Computed values

1. CrAs (Pnma), (010) surface, 7.2 Å film: LDA (remark: doubtful: it includes the strain energy of another functional's geometry) surface energy σ 1.6 J m-2